gas-phase ion-pair formation e⁻ + Zn(Me-amd) → Zn⁺ + Me-amd⁻ + e⁻, Me-amd: N,N'-dimethylacetamidinato / ωB97M-V//ωB97X-D3(BJ) (remark: not checked against measurements) / thermodynamic threshold energy at 0 K: 8.87 eV
gas-phase dissociative electron attachment e⁻ + As2 → As⁻ + As, parent molecule: diarsenic / ωB97M-V//ωB97X-D3(BJ) (remark: not checked against measurements) / thermodynamic threshold energy at 0 K: 2.83 eV
gas-phase electron-impact dissociative ionization e + CoBr2 → CoBr⁺ + Br + 2e / CCSD(T)//ωB97X-D3(BJ) (remark: not checked against measurements) / thermodynamic threshold energy at 0 K: 12.23 eV
gas-phase dissociative ionization e⁻ + RhCp(cod) → RhCp + cod⁺ + 2 e⁻, cod: 1,5-cyclooctadiene / r²SCAN-D4//ωB97X-D3(BJ) (remark: not checked against measurements) / thermodynamic threshold energy at 0 K: 12.16 eV
gas-phase EI fragmentation pathway SnH(CF3) + e⁻ → [SnH]⁺ + CF3 + 2e⁻ / r²SCAN-D4//ωB97X-D3(BJ) (remark: not checked against measurements) / thermodynamic threshold energy at 0 K: 9.63 eV
dissociation of an isolated SiHFI molecule into SiFI and H⁻ upon capture of a free electron / r²SCAN-D4//ωB97X-D3(BJ) (remark: not checked against measurements) / thermodynamic threshold energy at 0 K: 1.48 eV
the gas-phase ion-pair formation e⁻ + SeCl2 → SeCl⁺ + Cl⁻ + e⁻ / CCSD(T)//ωB97X-D3(BJ) (remark: not checked against measurements) / thermodynamic threshold energy at 0 K: 8.24 eV
gas-phase electron-impact dissociative ionization e + SF2Cl → SFCl⁺ + F + 2e / ωB97M-V//ωB97X-D3(BJ) (remark: not checked against measurements) / thermodynamic threshold energy at 0 K: 11.74 eV
process SiHCl2(g) + e⁻ → SiHCl(g) + Cl⁺(g) + 2e⁻ / CCSD(T)//ωB97X-D3(BJ) (remark: not checked against measurements) / thermodynamic threshold energy at 0 K: 16.19 eV
gas-phase EI fragmentation pathway RhF2(OH) + e⁻ → [RhF2]⁺ + OH + 2e⁻ / CCSD(T)//ωB97X-D3(BJ) (remark: not checked against measurements) / thermodynamic threshold energy at 0 K: 12.87 eV
ion-pair production in the gas phase (e + TiHF2 → TiF2⁺ + H⁻ + e) / CCSD(T)//ωB97X-D3(BJ) (remark: not checked against measurements) / thermodynamic threshold energy at 0 K: 10.02 eV
the gas-phase ion-pair formation e⁻ + AsI → As⁺ + I⁻ + e⁻ / PBE0-D3(BJ)//ωB97X-D3(BJ) (remark: not checked against measurements; an atom's spin-orbit lowering may be too small) / thermodynamic threshold energy at 0 K: 9.07 eV